First-principles data

## amorphous In-Ga-O with In:Ga = 1:1, O atom (bonded to 3 Ga at 1.85 to 1.91 Å), defect-free, quenched sample 2
DFT-r2SCAN results
remark: such values missed their lab check; a learned potential made the glass
nuclear quadrupole coupling constant C_Q of ¹⁷O: 5.94 MHz
ηQ: 0.21

## clean Ir(111) surface, C atom (in C9H15Pt; bonded to 3 H and Pt; C-Pt 2.05 Å) of the adsorbed product of the step Pt(MeCp)Me3 → C9H15Pt* + H* (Pt(MeCp)Me3 dissociates at a C-H bond of the ring's methyl), coverage 0.98 per nm²
r²SCAN ΔSCF on r²SCAN+rVV10 geometries results
remark: not checked against measurements; the product may have lower forms; a charge-transfer final state, so the main line may lie higher
C 1s binding energy shift relative to C bonded to 3 H and Pt in gas-phase MeCpPtMe3, with the work function of the adsorbate-free surface added: 0.35 eV
final-state (screening) part of the C 1s shift (relative to C bonded to 3 H and Pt in gaseous Pt(MeCp)Me3, after adding the adsorbate-free surface's work function): -1.90 eV

## AlCu in C2/m, monoclinic, Ti on the Al site, the 2d Al site, cell with β = 125°
LAK + defect scattering theory results
remark: not checked against measurements
orientationally averaged specific residual resistivity (dilute limit): 25.5 μΩ cm per at.%

## a-InGaZnO (In:Ga:Zn = 4:1:1), Ga atom (bonded to 5 O; 3.33 Å from the defect) at interstitial H (charge -1; as H on metal; nearest metals Zn at 1.8 Å, In at 1.8 Å, In at 2.8 Å, Ga at 2.9 Å and In at 3.0 Å)
HSE06 on r²SCAN geometries results
remark: such values missed their lab check; a learned potential made the glass; usually not the lowest form at this charge
C_Q (e²qQ/h) of ⁷¹Ga: 8.4 MHz

## decomposition of surface-bound Si₂H₆ to 2 surface-bound SiH₃ fragments on the Cu(111) facet
optB88-vdW//rev-vdW-DF2 results
remark: the same calculation in rev-vdW-DF2 missed its lab check; it probably has a faster way to split
TS energy vs. gas-phase reactant: -0.77 eV

## Si(100)-(2×1) slab with one OH at the same end of every dimer in a row and one H at the opposite end, Hf atom (bonded to 4 O, and to O of the surface) of intact adsorbed Hf(OMe)4, coverage 0.85 per nm²
r²SCAN+rVV10 results
Hf-O bond length (min): 1.91 Å
maximum bond distance r_max(Hf–O): 2.01 Å
adsorbate–surface Hf–O bond length: 2.25 Å
height relative to the topmost heavy atom of the surface before adsorption: 2.0 Å

## amorphous In-Ga-Zn oxide (In:Ga:Zn = 10:1:1), O atom (bonded to 4 In; 2.73 Å from the defect) at an O vacancy holding one H (charge +1; as H on metal; the missing O was bonded to 3 In; nearest metals In at 1.9 Å, In at 2.2 Å, In at 2.8 Å, In at 3.3 Å and In at 3.6 Å)
LAK on r²SCAN geometries results
remark: such values missed their lab check; a learned potential made the glass
nuclear quadrupole coupling constant C_Q of ¹⁷O: 2.04 MHz

## (Mg, Hf)-codoped GaN in the rocksalt structure (16.7% and 16.7% of cation sites, respectively), stress-free, one quasi-random Ga32Mg8Hf8N48 cell
DFT-r2SCAN results
remark: not checked against measurements
a-axis length: 4.312 Å